First-principles data

## ReMoPSb3 (#8)
DFT-PBEsol results
formation energy from the elements: 0.00 eV per atom

## Cd2PbSe2Te (#156)
MACE-MPA-0 (machine-learned potential) results
C11: 39.58 GPa
C12: 27.53 GPa
C13: 21.71 GPa
C33: 53.78 GPa
C44: -5.91 GPa

## LaCoGe (#129), spins alternating (110) planes
hybrid DFT (HSE06) results
remark: doubtful: it includes the strain energy of another functional's geometry
relative energy (reference: run with ferromagnetic initial moments): -30.53 meV per Co atom

## BiSF (#156)
r2SCAN+D3(BJ) results
cell parameter a: 4.009 Å
ρ_calc: 7.160 g/cm³
mean distance to the closest neighbouring atom: 2.531 Å

## GeCN2 (P63/mmc)
DFT (r2SCAN) results
cell volume per atom: 13.5 Å³/atom

## Ti8NiCd3 (P4/mmm)
DFT (LDA) results
density of electronic states g(E) within roughly 0.4 eV on either side of the Fermi level: 0.875 states/eV per atom

## K5Co2S4Br (#107)
DFT-PBEsol results
remark: doubtful
electron effective mass m*: 2.05 m0

## Ru2IrCo3Ni2 (#47), -1.5% biaxial strain in the (001) plane
DFT (LDA) results
computed bandgap energy: 0.00 eV

## TaW2Ru (#225)
hybrid DFT (HSE06) results
remark: doubtful: it includes the strain energy of another functional's geometry
formation energy from the elements: 0.14 eV per atom

## BaZn2As2 (P-3m1), -1% biaxial strain in the (0001) plane
hybrid DFT (HSE06) results
computed smallest valence-to-conduction band gap at the same k-point: 0.936 eV
median of the optical transition energies: 3.888 eV

## Ta2Rh2GaAl (#187)
MACE-MPA-0 (machine-learned potential) results
incompressibility: 212 GPa

## TiSiC2 (P63mc)
DFT (LDA) results
formation energy from the elements: -0.08 eV per atom

## AsSb (#225)
LDA (VWN) results
remark: doubtful: it includes the strain energy of another functional's geometry
energy relative to the C2/m phase: 10.46 meV atom⁻¹

## B1 yttrium monotelluride
SOGGA11 results
density of electronic states g(E) within roughly 0.2 eV on either side of the Fermi level: 0.567 states/eV per atom
average band velocity magnitude at EF: 8.122 10⁵ m/s

## CO2 (P42/mnm), at 1 GPa
PBEsol+D3 results
lowest optical phonon frequency at Γ (imaginary shown as negative): 114.2 1/cm

## C10H8Cl2CuI2N2 (P-1), +1% uniaxial strain along [100]
HSE06+D3(BJ) results
computed bandgap energy: 3.00 eV